Calculated properties

[DFT-HSE06] indium gallium zinc oxide [R3m, No. 160], vanadium atom occupying a Ga lattice site, with the pure elements as reservoirs (remark: a hybrid suits this metal reservoir poorly; not checked against measurements): formation energy with Fermi level in mid gap = -2.37 eV, most stable charge with Fermi level in mid gap = 1 e, formation energy with Fermi level at valence band top (charge +2) = -5.09 eV, formation energy with Fermi level at valence band top (charge +1) = -3.89 eV, formation energy with Fermi level at valence band top (charge 0) = -1.55 eV
[DFT-HSE06] ferroelectric orthorhombic zirconia, Cu atom occupying a Zr lattice site, with the pure elements as reservoirs (remark: a hybrid suits this metal reservoir poorly; not checked against measurements): formation energy with Fermi level in mid gap = 9.20 eV, most stable charge with Fermi level in mid gap = -2 e, formation energy with Fermi level at valence band top (charge +4) = 8.11 eV, formation energy with Fermi level at valence band top (charge +3) = 8.72 eV, formation energy with Fermi level at valence band top (charge +1) = 10.73 eV, formation energy with Fermi level at valence band top (charge -1) = 13.34 eV
[rev-vdW-DF2 with HSE06 band edges] alpha-silicon nitride [P31c, No. 159], Rh atom occupying a Si lattice site, on the 6c site with 4 N neighbours at a mean 1.74 Å, with the pure elements as reservoirs (remark: not checked against measurements): formation energy with Fermi level in mid gap = 6.70 eV, most stable charge with Fermi level in mid gap = -1 e
[r2SCAN with HSE06 band edges] tetragonal PbTiO3 [P4mm], P on Pb's site, with the pure elements as reservoirs (remark: not checked against measurements): formation energy with Fermi level in mid gap = 0.67 eV, most stable charge with Fermi level in mid gap = 1 e
[rev-vdW-DF2 with HSE06 band edges] ferroelectric lithium niobate, B atom occupying a Li lattice site, with the pure elements as reservoirs (remark: not checked against measurements): formation energy with Fermi level in mid gap = -0.39 eV, most stable charge with Fermi level in mid gap = 2 e
[DFT-HSE06] zinc-blende gallium antimonide [F-43m, No. 216], interstitial Cl, with the pure elements as reservoirs (remark: an unsure finite-size correction; a lower state may be missing; not checked against measurements): formation energy with Fermi level in mid gap = 1.25 eV, most stable charge with Fermi level in mid gap = -1 e, formation energy with Fermi level at valence band top (charge -1) = 1.68 eV
[rev-vdW-DF2 with HSE06 band edges] rhombohedral barium titanate [R3m, No. 160], Cu atom occupying a Ba lattice site, with the pure elements as reservoirs (remark: not checked against measurements): formation energy with Fermi level in mid gap = 7.09 eV, most stable charge with Fermi level in mid gap = 0.00 e
[r2SCAN with HSE06 band edges] CuAu-I Ga0.5Al0.5As, Er atom occupying an Al lattice site, an ordered alloy, with the pure elements as reservoirs (remark: the guest's 4f shell is frozen; not checked against measurements): formation energy with Fermi level in mid gap = -0.15 eV, most stable charge with Fermi level in mid gap = 0.00 e
[DFT-HSE06] ceria (CeO2) [Fm-3m, No. 225], interstitial Al, with the pure elements as reservoirs (remark: a lower state may be missing; not checked against measurements): formation energy with Fermi level in mid gap = -3.60 eV, most stable charge with Fermi level in mid gap = 3 e, formation energy with Fermi level at valence band top (charge +3) = -9.04 eV, formation energy with Fermi level at valence band top (charge +2) = -6.10 eV
[DFT-HSE06] 2H-molybdenum disulfide, K atom occupying a Mo lattice site, with the pure elements as reservoirs (remark: not converged with the cell's size; a lower state may be missing; a hybrid suits this metal reservoir poorly; not checked against measurements): formation energy with Fermi level in mid gap = 7.61 eV, most stable charge with Fermi level in mid gap = -2 e, formation energy with Fermi level at valence band top (charge -2) = 9.06 eV
[DFT-HSE06] cubic indium arsenide [F-43m, No. 216], P atom occupying an As lattice site, with the pure elements as reservoirs (remark: not checked against measurements): formation energy with Fermi level in mid gap = 0.04 eV, most stable charge with Fermi level in mid gap = 0.00 e, formation energy with Fermi level at valence band top (charge 0) = 0.04 eV
[DFT-HSE06] hafnium oxide [Pca21, No. 29], Er atom occupying a Hf lattice site, with the pure elements as reservoirs (remark: a hybrid suits this metal reservoir poorly; the guest's 4f shell is frozen; not checked against measurements): formation energy with Fermi level in mid gap = 0.72 eV, most stable charge with Fermi level in mid gap = -1 e, formation energy with Fermi level at valence band top (charge +1) = 2.27 eV, formation energy with Fermi level at valence band top (charge -1) = 3.76 eV
[r2SCAN with HSE06 band edges] diamond cubic silicon [Fd-3m, No. 227], substitutional Rh atom, with the pure elements as reservoirs (remark: not checked against measurements): formation energy with Fermi level in mid gap = 0.54 eV, most stable charge with Fermi level in mid gap = 1 e
[DFT-HSE06] alpha-aluminum fluoride [R-3c, No. 167], Sn atom occupying an Al lattice site, with the pure elements as reservoirs (remark: not checked against measurements): formation energy with Fermi level in mid gap = 6.26 eV, most stable charge with Fermi level in mid gap = 1 e, formation energy with Fermi level at valence band top (charge +1) = 1.00 eV, formation energy with Fermi level at valence band top (charge 0) = 7.51 eV, formation energy with Fermi level at valence band top (charge -1) = 14.26 eV
[rev-vdW-DF2 with HSE06 band edges] alpha-gallium nitride, interstitial Ti, with the pure elements as reservoirs (remark: a lower state may be missing; an unsure finite-size correction; not checked against measurements): formation energy with Fermi level in mid gap = 3.60 eV, most stable charge with Fermi level in mid gap = 3 e
[r2SCAN+rVV10 with HSE06 band edges] 2H-tungsten diselenide [P63/mmc, No. 194], F atom occupying a Se lattice site, with the pure elements as reservoirs (remark: not checked against measurements): formation energy with Fermi level in mid gap = -0.52 eV, most stable charge with Fermi level in mid gap = 1 e
[DFT-HSE06] rutile SnO2 [P42/mnm], Ni on Sn's site, with the pure elements as reservoirs (remark: a hybrid suits this metal reservoir poorly; not checked against measurements): formation energy with Fermi level in mid gap = 4.39 eV, most stable charge with Fermi level in mid gap = -1 e, formation energy with Fermi level at valence band top (charge +2) = 3.88 eV, formation energy with Fermi level at valence band top (charge +1) = 4.18 eV, formation energy with Fermi level at valence band top (charge 0) = 4.57 eV, formation energy with Fermi level at valence band top (charge -1) = 5.83 eV
[rev-vdW-DF2 with HSE06 band edges] monoclinic arsenic triselenide [P21/c, No. 14], Y atom occupying an As lattice site, on the 4e site with 3 Se neighbours at a mean 2.42 Å, with the pure elements as reservoirs (remark: not converged with the cell's size; not checked against measurements): formation energy with Fermi level in mid gap = -3.52 eV, most stable charge with Fermi level in mid gap = 0.00 e
[r2SCAN with HSE06 band edges] cubic diamond (carbon), substitutional Pt atom, with the pure elements as reservoirs (remark: not converged with the cell's size; not checked against measurements): formation energy with Fermi level in mid gap = 13.03 eV, most stable charge with Fermi level in mid gap = 0.00 e
[r2SCAN+rVV10 with HSE06 band edges + a polaron self-interaction correction] zinc-blende indium phosphide [F-43m, No. 216], Na atom occupying an In lattice site, with the pure elements as reservoirs (remark: not checked against measurements): formation energy with Fermi level in mid gap = 2.16 eV, most stable charge with Fermi level in mid gap = -1 e
[DFT-HSE06] 4H-silicon carbide, interstitial Cr, with the pure elements as reservoirs (remark: a lower state may be missing; a hybrid suits this metal reservoir poorly; not checked against measurements): formation energy with Fermi level in mid gap = 5.51 eV, most stable charge with Fermi level in mid gap = 1 e, formation energy with Fermi level at valence band top (charge +3) = 2.32 eV, formation energy with Fermi level at valence band top (charge +2) = 2.79 eV, formation energy with Fermi level at valence band top (charge +1) = 3.94 eV, formation energy with Fermi level at valence band top (charge 0) = 6.38 eV
[r2SCAN with HSE06 band edges] zinc-blende Ge0.5Si0.5, Sb atom occupying a Si lattice site, with the pure elements as reservoirs (remark: not checked against measurements): formation energy with Fermi level in mid gap = 0.71 eV, most stable charge with Fermi level in mid gap = 1 e
[r2SCAN with HSE06 band edges] ordered Ge0.25Si0.75 [P-4m2, No. 115], Be atom occupying a Si lattice site, an ordered alloy, on the 2g site with 2 Si + 2 Ge neighbours at a mean 2.38 Å, with the pure elements as reservoirs (remark: not checked against measurements): formation energy with Fermi level in mid gap = 1.69 eV, most stable charge with Fermi level in mid gap = -2 e
[DFT-HSE06] BN [F-43m], Cu on B's site, with the pure elements as reservoirs (remark: not checked against measurements): formation energy with Fermi level in mid gap = 7.75 eV, most stable charge with Fermi level in mid gap = -1 e, formation energy with Fermi level at valence band top (charge +1) = 8.01 eV, formation energy with Fermi level at valence band top (charge 0) = 8.77 eV, formation energy with Fermi level at valence band top (charge -1) = 10.65 eV, formation energy with Fermi level at valence band top (charge -2) = 14.38 eV